DFT results

PBE0-D3(BJ) gives the gas-phase reaction Rh(EtCp)(chd) → Rh(cyclo[CH2CHCHCHCHCH]) + cyclo[C(CH2CH3)CHCH2CHCH] (chd: 1,3-cyclohexadiene) (remark: the same calculation in ωB97M-V missed its lab check on main-group barriers; the saddle lies below the separated products; a bond opens before this saddle, over an unknown barrier) an activation enthalpy at 298 K (one step) of 280.9 kJ mol⁻¹ and an entropy of activation at 298 K and 1 bar for a single step of 0 J/(mol K).

r²SCAN gives LiNbO₃ (R3c) (structure type LiNbO₃, shear plane (01-12), shear direction [0-111], other σ_ij = 0) (remark: on a k-mesh that may miss the band edges) a computed energy gap E_g at a shearing strain of 15.8% of 3.80 eV, a computed energy gap E_g at a shearing strain of 16.6% of 3.78 eV, a computed energy gap E_g at a shearing strain of 17.5% of 3.74 eV, a computed energy gap E_g at a shearing strain of 17.9% of 3.72 eV, a computed energy gap E_g at a shearing strain of 18.4% of 3.68 eV and a computed energy gap E_g at a shearing strain of 19.2% of 3.59 eV.

RPBE//r2SCAN+rVV10 gives the reaction HfCp2Cl2 → Hf(C5H5)Cl2* + C5H5* (HfCp2Cl2 = dichlorobis(cyclopentadienyl)hafnium) on clean (111) surface of copper (in-plane cell area 0.88 nm²) (remark: r2SCAN+rVV10 missed its lab check on barriers; a higher saddle may lie on the way; crowded by its periodic images; the saddle covers only part of the step) an energy barrier with respect to the adsorbed state of 2.42 eV and an E_TS relative to the separated reactants of 2.83 eV.

ωB97M-V/C-PCM//B3LYP-D4 predicts that CH₃C(O)OOH + GeH₂(GeH₃)₂ → CH₃COOH + GeH(OH)(GeH₃)₂ (in water) (1 molar in pure water, molecules treated as undissociated, explicit solvent omitted) (remark: checked against only a few measurements) has a Gibbs free energy of reaction at 25 °C of -343.9 kJ mol⁻¹.

r2SCAN with semicore states predicts that an O atom (bonded to 4 In at 2.18 to 2.31 Å) in amorphous In-Ga-Zn oxide (In:Ga:Zn = 10:1:1) (defect-free, quenched sample 1) (remark: such values missed their lab check; a learned potential made the glass) has a ¹⁷O quadrupole coupling constant (C_Q) of 1.25 MHz.

ωB97M-V/C-PCM//B3LYP-D4 with no outer waters predicts that the aqueous equilibrium [VO(OH)3] + H3PO4 + H2O ⇌ [VO2(H2PO4)(H2O)3] (ligand, in any protonation state: phosphate) (remark: not checked against measurements, and ωB97M-V/SMD's mean absolute error on binding constants is 8.1 log units) has a log10 equilibrium constant (25 °C) of -4.3.

PBE0-D3(BJ)/SMD//B3LYP-D4 predicts that Si-O bond breaking by HCl(aq) in SiO₂ modeled as a Si(OH)F₂-OSiH₃ cluster (3 additional explicit water molecules, 1 M preassociated etchant, alternative associative pathway, not the lowest path found) (remark: this method missed its lab check) has a ΔG‡(25 °C, largest rise from reactants or any earlier minimum) of 90.3 kJ mol⁻¹.

harmonic transition-state theory on optB88-vdW//rev-vdW-DF2 gives H₂O* → OH* + H* on O-precovered, Si-terminated tetragonal MoSi₂(112) (12.1 O/nm²) (slab cell with a surface area of 1.24 nm²) (remark: the same calculation in rev-vdW-DF2 missed its lab check on clean surfaces' barriers; the surface itself rearranges; the layer has a lower arrangement that the search missed; may include a further rebuilding of the surface) a log10(k_1/s⁻¹), forward step, T = 200 °C of 6.3, a log10(k_1/s⁻¹), forward step, T = 300 °C of 7.4 and a log10(k_1/s⁻¹), forward step, T = 400 °C of 8.2.

HSE06 predicts that ferroelectric orthorhombic (Pca2_1) Hf₀.₇₅Zr₀.₂₅O₂ with 3.12% uncompensated oxygen vacancies (per O site) (stress-free, one Hf₂₄Zr₈O₆₂ SQS, monodomain, 1 = long axis, 3 = polarization direction with fluorite as the nonpolar reference) (remark: not checked against measurements) has an elastic stiffness constant C11 of 369 GPa, an elastic stiffness constant C22 of 403 GPa, an elastic stiffness constant C33 of 382 GPa, an elastic stiffness constant C23 of 127 GPa, an elastic stiffness constant C13 of 105 GPa and an elastic stiffness constant C12 of 143 GPa.

ωB97M-V//PBE0-D3(BJ) in PySCF predicts that the gas-phase reaction SiHCl3 → SiCl3 + H has a BDE at 298 K of 388.1 kJ mol⁻¹.

r2SCAN-D4//ωB97X-D3(BJ) gives gaseous SiCl2(PMe3) (name: dichloro(trimethylphosphine)silicon) (remark: not checked against measurements) a vertical ionization energy of 7.52 eV, an adiabatic ionization potential of 6.81 eV, an electron affinity (adiabatic) of 0.29 eV and a vertical electron detachment energy of the anion of 2.21 eV.

rev-vdW-DF2//r2SCAN+rVV10 predicts that iPrOH adsorbed on Ge(100)-(2×1), with one H on each dimer atom (molecular adsorption, coverage 0.78 nm⁻²) (remark: not checked against measurements) has an energy of adsorption, negative when adsorption is favorable of -0.32 eV.